Computed values

| Crystal | Case | Functional | Remark | Standard Gibbs energy change at 25 °C [kJ/mol] |
|---|---|---|---|---|
| the aqueous conversion of [TeO(OH)2(H2O)] (seesaw, singlet) to [Te(OH)4] (seesaw, singlet) | balanced by liquid water | r2SCAN-D4/SMD//B3LYP-D4 with no outer waters | not checked against measurements | -2.0 |
| aqueous conversion of [Cd(NH2OH)(H2O)5]²⁺ (octahedral, singlet, ligand bound by 1 amine N, protonated at O on N) to [Cd(NH2OH)(H2O)6]²⁺ (pentagonal bipyramidal, singlet, ligand bound by 1 amine N, protonated at O on N) | balanced by liquid water; ligand, in any protonation state: hydroxylamine | PBE0-D3(BJ)/SMD//B3LYP-D4 with no outer waters | not checked against measurements | 15.2 |
| aqueous conversion of [Ga(C7H5O2)(H2O)5]²⁺ (octahedral, singlet, ligand bound by 1 carboxyl O) to [Ga(C7H5O2)(H2O)4]²⁺ (octahedral, singlet, ligand bound by 2 carboxyl O) | balanced by liquid water; ligand, in any protonation state: benzoate | r2SCAN-D4/SMD//B3LYP-D4 with no outer waters | not checked against measurements | 19.8 |
| aqueous conversion of [MoF4(H2O)2] (octahedral, triplet) to [MoF4(H2O)2] (octahedral, singlet) | - | ωB97M-V/SMD//B3LYP-D4 with no outer waters | not checked against measurements; a structure keeps a stray imaginary mode | 67.1 |
| aqueous conversion of [WO2F2(OH)2]²⁻ (distorted octahedral, singlet) to [WO3F2]²⁻ (trigonal bipyramidal, singlet) | balanced by liquid water | LC-ωPBE-D3(BJ)/SMD//B3LYP-D4 with no outer waters | not checked against measurements | 9.1 |
| the aqueous conversion of [TaCl2(OH)3(H2O)] (octahedral, singlet) to [TaOCl2(OH)(H2O)2] (octahedral, singlet) | balanced by liquid water | PBE0-D3(BJ)/SMD//B3LYP-D4 with no outer waters | not checked against measurements | 7.6 |
| aqueous conversion of [Cu(C2H2N3)(H2O)5]⁺ (octahedral, doublet, ligand bound by 1 ring N) to [Cu(C2H2N3)(H2O)4]⁺ (square pyramidal, doublet, ligand bound by 1 ring N) | balanced by liquid water; ligand, in any protonation state: 1,2,4-triazole | r2SCAN-D4/SMD//B3LYP-D4 with no outer waters | not checked against measurements | 1.3 |
| aqueous conversion of [B(C4H4O6)(OH)2]⁻ (tetrahedral, singlet, ligand bound by 1 alcohol O and 1 carboxyl O, protonated at alcohol O and carboxyl O) to [B(C4H3O6)(OH)]⁻ (trigonal planar, singlet, ligand bound by 2 alcohol O, protonated at carboxyl O) | balanced by liquid water; ligand, in any protonation state: L-tartrate | PBE0-D3(BJ)/SMD//B3LYP-D4 with no outer waters | not checked against measurements | -4.0 |
| aqueous conversion of [In(C4H4O6)(H2O)4]⁺ (octahedral, singlet, ligand bound by 1 alcohol O and 1 carboxyl O, protonated at alcohol O and carboxyl O) to [In(C4H5O6)(OH)(H2O)4]⁺ (octahedral, singlet, ligand bound by 1 carboxyl O, protonated at alcohol O ×2 and carboxyl O) | balanced by liquid water; ligand, in any protonation state: L-tartrate | r2SCAN-D4/SMD//B3LYP-D4 with no outer waters | not checked against measurements | 11.3 |
| aqueous conversion of [Zr(HPO4)(OH)2(H2O)3] (pentagonal bipyramidal, singlet, ligand bound by 2 phosphoryl O, protonated at phosphoryl O) to [Zr(H2PO4)(OH)3(H2O)2] (octahedral, singlet, ligand bound by 1 phosphoryl O, protonated at phosphoryl O ×2) | balanced by liquid water; ligand, in any protonation state: phosphate | r2SCAN-D4/SMD//B3LYP-D4 with no outer waters | not checked against measurements | -2.3 |
| the aqueous conversion of [Ga(CH3N5)2(OH)2(H2O)2]⁺ (octahedral, singlet, ligand bound by 2 ring N, protonated at ring N ×2) to [Ga(CH3N5)2(OH)2]⁺ (tetrahedral, singlet, ligand bound by 2 ring N, protonated at ring N ×2) | balanced by liquid water; ligand, in any protonation state: 5-aminotetrazolate | PBE0-D3(BJ)/SMD//B3LYP-D4 with no outer waters | not checked against measurements | -13.1 |
| aqueous conversion of [Mn(NH3)6]³⁺ (octahedral, quintet) to [Mn(NH3)6]³⁺ (octahedral, triplet) | - | PBE0-D3(BJ)/SMD//B3LYP-D4 with no outer waters | not checked against measurements | 38.5 |